| Formula | Space group | Case | Theory | Remark | IP [eV] | experiment |
|---|---|---|---|---|---|---|
| rocksalt KH | - | (0 0 1) slab, 22.4 Å film | HSE06 hybrid DFT | - | 4.6 | - |
| trigonal Ge1 Se6 Sn2 | No. 162 | 2D sheet, 2 layers | r2SCAN meta-GGA | - | 6.1 | - |
| trigonal Al2 As1 Sb1 | No. 156 | (11-20) slab, 4.2 Å film | GGA-PBEsol | - | 5.5 | - |
| trigonal Al1 As1 Ga1 P1 | No. 156 | (11-20) slab, 5.9 Å film | GGA-PBEsol | - | 5.5 | - |
| cotunnite-type SrH2 | No. 62 | (0 0 1) slab, 7.2 Å film | optB88-vdW | - | 4.7 | - |
| rhombohedral CrBr3 | - | 2D sheet, 2 layers | LAK | - | 7.1 | - |
| S5 Se1 Sn3 | - | 2D sheet | HSE06@PBE | doubtful | 7.0 | - |
| lautite (CuAsS) | - | (1 0 0) slab, 17.1 Å film | GGA-PBE | - | 4.3 | - |
| tetragonal Cd1 Ge1 Sr1 Te4 | No. 111 | (1 0 0) slab, 21.0 Å film | PBEsol+D3 | - | 5.4 | - |
| wurtzite ZnS | - | (10-10) slab, 6.6 Å film | HSE06@PBE | - | 6.8 | ZnS (phase not stated): ionisation energy = 7.5 eV (photothreshold) |
| B2NP | R3m | (11-20) surface, 7.2 Å film | GGA-PBEsol | - | 5.0 | - |
| orthorhombic Ge2 N2 O1 | No. 36 | (0 1 0) slab, 11.7 Å film | GGA-PBE | - | 6.6 | - |
| orthorhombic Sb2 Te3 | No. 62 | 2D sheet, 1 layer | PBE+D3(BJ) | - | 4.8 | - |
| trigonal As1 Br1 Cu2 | No. 156 | (11-20) slab, 5.3 Å film | GGA-PBEsol | - | 4.8 | - |
| In2AsSb | P3m1 | (11-20) surface, 6.7 Å film | r2SCAN meta-GGA | - | 5.2 | - |
| Cd3SSe2 | Imm2 | (010) surface, 12.7 Å film | GGA-PBEsol | - | 5.8 | - |
| α-cristobalite SiO2 | P41212 | (001) surface, 8.7 Å film | GGA-PBE | - | 8.1 | SiO2 (amorphous): ionisation energy = 9.4 eV |
| MgLa2TiO6 | P21/c | (010) surface, 11.1 Å film | DFT-LDA | - | 6.1 | - |
| rhombohedral Ag1 Bi1 I1 P1 | No. 160 | (11-20) slab, 4.1 Å film | PBEsol+D3(BJ) | - | 4.5 | - |
| trigonal Ca1 O3 Zr1 | No. 156 | (11-20) slab, 3.5 Å film | DFT-LDA | - | 5.8 | - |
| beta-TaNO | No. 14 | (0 0 1) slab, 10.3 Å film | PBE0@PBE | - | 8.0 | - |
| 1T-SnSe2 | No. 164 | 2D sheet, 1 layer | PBE0@PBE | - | 6.8 | - |
| rhombohedral Cs2 O1 | No. 166 | (11-20) slab, 10.7 Å film | r2SCAN meta-GGA | - | 2.0 | - |
| orthorhombic Ge1 O4 Sn1 | No. 65 | (0 1 0) slab, 16.4 Å film | HSE06@PBE | - | 8.6 | - |